Computed values

formula  system  functional  remark  result
reaction Co(iPr-amd)2* → Co(iPr-amd)* + iPr-amd* on Co/Si-terminated CoSi(100) precovered with 14.1 Si per nm²  1.56 nm² cell, iPr-amd: N,N'-diisopropylacetamidinate  harmonic transition-state theory on RPBE//rev-vdW-DF2  the barrier may be far too high, as the path may not begin at the reactant's lowest pose; the path may rise further; only an estimate, as no saddle converged; may be too fast, as any rise to the separated fragments isn't counted; may be bound too weakly, as this method favours another spin  log10 of the reaction probability per collision from the gas (300 °C) -16.6
the reaction Al(CH3)2Cl* → Al(CH3)Cl* + CH3* on Al/Ni-terminated NiAl(110) precovered with 2.4 dmap per nm²  1.64 nm² cell, dmap: 1-dimethylamino-2-propoxide  harmonic transition-state theory on rev-vdW-DF2  this method missed its lab check on clean surfaces' barriers; the layer has a lower arrangement that the search missed; the barrier may be too high, as the path starts above the reactants' lowest state; the layer rearranges into a higher form than its reference, and a lower one may exist; any barrier to entering the layer is left out; may be too fast, as any rise to the separated fragments isn't counted  log10 of the reaction probability per collision from the gas (300 °C, if the layer doesn't block it) -3.5
cleavage of SiH3Cl* into SiH2Cl* + H* on a CoSi2(111) slab terminated by Si and pre-covered by 6.3 CH2CHCH2 per nm²  A = 1.12 nm²  harmonic transition-state theory on rev-vdW-DF2  this method missed its lab check on clean surfaces' barriers; the barrier may be too high, as the path starts above the reactants' lowest state; the surface itself rearranges; the layer rearranges into a higher form than its reference, and a lower one may exist; the search may have missed a lower arrangement of the layer; a lower path may have been missed; DFT didn't follow the whole path  log10 of the reaction probability per collision from the gas (300 °C, if the layer doesn't block it) -19.4
reaction Ir(C2H4)2(Cp)* → Ir(C2H4)2* + (Cp)* on Ir(111) precovered with 5.6 CO per nm²  A = 1.61 nm²  harmonic transition-state theory on r2SCAN+rVV10//rev-vdW-DF2  the same calculation in rev-vdW-DF2 missed its lab check on clean surfaces' barriers; any barrier to entering the layer is left out; DFT didn't follow the whole path; may be too fast, as any rise to the separated fragments isn't counted  log10 of the reaction probability per collision from the gas (300 °C, if the layer doesn't block it) -1.3
surface reaction HCOOH* → COOH* + H* on the (110) face of molybdenum with 1.1 preadsorbed C6H5CH3 per nm²  A = 1.75 nm²  harmonic transition-state theory on RPBE//rev-vdW-DF2  the barrier may be too high, as the path starts above the reactants' lowest state; any barrier to entering the layer is left out  log10 of the reaction probability per collision from the gas (300 °C, if the layer doesn't block it) -0.3
HCOOH* dissociation into HCO* and OH* on Ru(0001) with 2.9 preadsorbed PF3 per nm²  A = 1.02 nm²  harmonic transition-state theory on rev-vdW-DF2  this method missed its lab check on clean surfaces' barriers; any barrier to entering the layer is left out  log10 of the reaction probability per collision from the gas (300 °C, if the layer doesn't block it) -0.2
SiH3Cl* → SiH3* + Cl* on Si-terminated PtSi(011) (b < a < c) with 17.7 Pt nm⁻² preadsorbed  A = 1.58 nm²  harmonic transition-state theory on r2SCAN+rVV10//rev-vdW-DF2  the same calculation in rev-vdW-DF2 missed its lab check on clean surfaces' barriers; the path may rise further; only an estimate, as no saddle converged; further bonds break past the saddle  log10 of the reaction probability per collision from the gas (300 °C) 0.0
H2* → 2 H* on aluminum-terminated Al3Ti(110) precovered with 11.4 chlorine atoms per square nanometre  A = 1.4 nm²  harmonic transition-state theory on rev-vdW-DF2  this method missed its lab check on clean surfaces' barriers; the layer has a lower arrangement that the search missed; the barrier may be far too high, as the path may not begin at the reactant's lowest pose; the surface itself rearranges; may include a further rebuilding of the surface; a lower path may have been missed; DFT didn't follow the whole path  log10 of the reaction probability per collision from the gas (300 °C, if the layer doesn't block it) -7.2
Cl loss from MoOCl4* to give MoOCl3* and Cl* on the Si-terminated (112) facet of tetragonal-phase MoSi2 already covered by 6.5 Cl adatoms per nm²  A = 1.24 nm²  harmonic transition-state theory on optB88-vdW//rev-vdW-DF2  the same calculation in rev-vdW-DF2 missed its lab check on clean surfaces' barriers; the saddle has no imaginary mode on a rigid slab; the surface itself rearranges; the layer rearranges into a higher form than its reference, and a lower one may exist; may include a further rebuilding of the surface; any barrier to entering the layer is left out; may be too fast, as any rise to the separated fragments isn't counted  log10 of the reaction probability per collision from the gas (300 °C, if the layer doesn't block it) -2.7
cleavage of one Al–N(CH3)2 bond in adsorbed Al(N(CH3)2)3 to give Al(N(CH3)2)2* + N(CH3)2* on the mixed-terminated (Al/Sc) Al3Sc(111) slab precovered by 5.4 I atoms per nm²  A = 2.03 nm²  harmonic transition-state theory on r2SCAN+rVV10//rev-vdW-DF2  the same calculation in rev-vdW-DF2 missed its lab check on clean surfaces' barriers; any barrier to entering the layer is left out; may be too fast, as any rise to the separated fragments isn't counted  log10 of the reaction probability per collision from the gas (300 °C, if the layer doesn't block it) -7.4
reaction NiCp(NO)* → Ni(Cp)* + NO* on Ni-terminated δ-Ni2Si(100) (axes b < a < c) precovered with 3.8 Cl per nm²  A = 1.05 nm²  harmonic transition-state theory on rev-vdW-DF2  this method missed its lab check on clean surfaces' barriers; the layer rearranges into a higher form than its reference, and a lower one may exist; may be too fast, as any rise to the separated fragments isn't counted  log10 of the reaction probability per collision from the gas (300 °C, if the layer doesn't block it) 0.0
reaction H2* → 2 H* on Cl-precovered (8.0 nm⁻²), Si-terminated tetragonal WSi2(112)  A = 1.24 nm²  harmonic transition-state theory on rev-vdW-DF2  this method missed its lab check on clean surfaces' barriers; the layer has a lower arrangement that the search missed; the surface itself rearranges; may include a further rebuilding of the surface; the saddle is mainly another motion than the bond's breaking  log10 of the reaction probability per collision from the gas (300 °C, if the layer doesn't block it) -6.9